{"compound": "methylated amorphous SiO2 as a model for SiOCH, with 2.8 Si–CH3 nm⁻² and 1.4 OH nm⁻²", "system": "FC6H4NH2 adsorbed, cell footprint 1.45 nm²", "method": "HSE06-D3(BJ)//r2SCAN+rVV10", "remark": "not checked against measurements; one patch of a glass that a learned potential made; the slab may have a lower form", "molecular adsorption energy (negative if bound) [eV]": -1.05}